Simulation summary

tetragonal Ca2Zn3Ga4Sn (space group P-4m2, tetragonal), neutral missing Ga atom (site 2 of 3), supercell of 30 atoms
functional: MVS
density of states within about 0.4 eV of the Fermi level: 0.239 states/eV per atom

triclinic Ru2Nb2C3 (space group P-1, triclinic)
functional: DFT-LDA
density of states within about 0.4 eV of the Fermi level: 0.416 states/eV per atom

rhombohedral Sc8As3Te4S (space group R-3m, rhombohedral), neutral missing Sc atom (next to 3 As and 3 Te), supercell of 32 atoms
functional: r2SCAN meta-GGA
density of states within about 0.4 eV of the Fermi level: 0.415 states/eV per atom

FeIr3 (space group P4/mmm)
functional: optB88-vdW
density of states within about 0.4 eV of the Fermi level: 1.119 states/eV per atom
largest spin moment on one atom: 2.140 μB

hexagonal Nb5Pt3O (space group P63/mcm, hexagonal)
functional: DFT-LDA
density of states within about 0.4 eV of the Fermi level: 0.756 states/eV per atom

tetragonal Zr2Nb2CN (space group P4mm, tetragonal), neutral missing Zr atom (next to 1 N), supercell of 24 atoms
functional: DFT (PBEsol)
density of states within about 0.4 eV of the Fermi level: 0.763 states/eV per atom

Ba2In3Ga4Sn (space group P-4m2), neutral Ga vacancy (site 3 of 3), 30-atom cell
functional: SG4
density of states within about 0.4 eV of the Fermi level: 0.372 states/eV per atom

trigonal In3AlN2P2 (space group P3m1, trigonal)
functional: r2SCAN meta-GGA
density of states within about 0.4 eV of the Fermi level: 0.061 states/eV per atom

hexagonal ScUCo3Ge (space group P63mc, hexagonal)
functional: WC
density of states within about 0.4 eV of the Fermi level: 1.146 states/eV per atom

Ta4V3 (space group P6/mmm), neutral Ta vacancy (15-fold site), 28-atom cell
functional: r²SCAN+SOC
density of states within about 0.4 eV of the Fermi level: 1.038 states/eV per atom

D019 MoCo3 (space group P63/mmc, hexagonal), Re-on-Mo substitution, 25% Re substitution
functional: r2SCAN meta-GGA
density of states within about 0.4 eV of the Fermi level: 0.759 states/eV per atom
spin polarisation near the Fermi level: 7.06 %
net spin moment of the cell: 7.954 μB
largest spin moment on one atom: 0.888 μB

trigonal Ti5V3Al2N6 (space group P3m1, trigonal), Bi-on-Ti substitution (site 2 of 5), 5% Bi substitution
functional: HSE06 hybrid DFT
density of states within about 0.4 eV of the Fermi level: 0.336 states/eV per atom

triclinic GaAl6P3As4 (space group P-1, triclinic), neutral missing Al atom (next to 3 As and 3 P), supercell of 28 atoms
functional: r2SCAN meta-GGA
density of states within about 0.4 eV of the Fermi level: 0.393 states/eV per atom

rhombohedral Mo2CoNiSi2 (space group R3m, rhombohedral), Zn-on-Si substitution (4-fold site), substituted fraction x = 1/8
functional: HSE06 hybrid DFT
remark: doubtful: the k-mesh, or the interpolation on it, may be too coarse
density of states within about 0.4 eV of the Fermi level: 0.750 states/eV per atom

cubic La3CdO4 (space group Pm-3m, cubic), P-on-O substitution (next to 6 La), 25% P substitution
functional: HSE06 hybrid DFT
density of states within about 0.4 eV of the Fermi level: 0.296 states/eV per atom

monoclinic Ta4Nb4AsP7 (space group Cm, monoclinic), neutral missing Nb atom (site 4 of 4), supercell of 32 atoms
functional: HSEsol
density of states within about 0.4 eV of the Fermi level: 0.276 states/eV per atom